DFT results

With DFT (r2SCAN), we obtain for NaIn2GaI4 (P2/m) (+0.75% uniaxial strain along [001]) a lattice constant a of 8.190 Å, a lattice constant b of 4.726 Å, a lattice constant c of 8.457 Å, a density of 4.451 g/cm³, a mean distance to the nearest neighbour of 3.327 Å and a shortest distance from In to its first shell of neighbours of 3.463 Å. Calculations on CdPb4S3Se2 (R3m) with hybrid DFT (HSE06) yield a lattice constant a of 4.206 Å, a lattice constant c of 51.51 Å, a density of 7.546 g/cm³ and a mean distance to the nearest neighbour of 2.938 Å. When unstrained GeS2 (II, I-42d) is measured, a = 5.48, c = 9.14 Å. When unstrained GeS2 (orthorhombic, Fdd2) is measured, the density is 2.94 g/cm³ (single crystal). With DFT (r2SCAN), we obtain for GeS2 (I-42d) (-1.2% [110] uniaxial strain) a lattice constant a of 5.619 Å, a lattice constant c of 9.102 Å, a density of 3.160 g/cm³, a mean distance to the nearest neighbour of 2.226 Å, a shortest distance from Ge to its first shell of neighbours of 2.226 Å and a longest distance from Ge to its first shell of neighbours of 2.227 Å. Calculations on Hf2PdNi3Al2 (P-4m2) with DFT (r2SCAN) yield a lattice constant a of 4.320 Å, a lattice constant c of 6.196 Å, a density of 9.958 g/cm³ and a mean distance to the nearest neighbour of 2.637 Å. With hybrid DFT (HSE06), we obtain for Pb3SnO6 (R-3) (at 6 GPa) a lattice constant a of 5.830 Å, a lattice constant c of 13.93 Å, a density of 10.16 g/cm³, a mean distance to the nearest neighbour of 2.143 Å, a shortest distance from Pb to its first shell of neighbours of 2.135 Å and a longest distance from Pb to its first shell of neighbours of 2.686 Å. With DFT (r2SCAN), we obtain for Co2LuLaSi2 (Imma) (-1.2% [100] uniaxial strain) a lattice constant a of 5.371 Å, a lattice constant b of 5.445 Å, a density of 7.330 g/cm³, a mean distance to the nearest neighbour of 2.484 Å, a shortest distance from La to its first shell of neighbours of 2.989 Å and a longest distance from La to its first shell of neighbours of 3.945 Å. With DFT (r2SCAN), we obtain for Zr2HfSiO8 (I-42m) (at a pressure of 15 GPa) a lattice constant a of 4.874 Å, a lattice constant c of 10.19 Å, a density of 7.098 g/cm³, a mean distance to the nearest neighbour of 1.860 Å, a shortest distance from Zr to its first shell of neighbours of 2.001 Å and a longest distance from Zr to its first shell of neighbours of 2.001 Å. With hybrid DFT (HSE06), we obtain for ThLiNSe (R-3m) a lattice constant a of 4.061 Å, a lattice constant c of 31.81 Å, a density of 7.281 g/cm³, a mean distance to the nearest neighbour of 2.417 Å, a shortest distance from Se to its first shell of neighbours of 2.492 Å and a longest distance from Se to its first shell of neighbours of 2.614 Å.